DFT results

formula, symmetry, case, functional, theoretical band gap [eV]
In2GaAs3, I-4m2, -1.6% biaxial strain in the (001) plane, HSE, 0.39
Ca₂ZnF₆, "Immm, #71", -, GGA-PBEsol, 5.19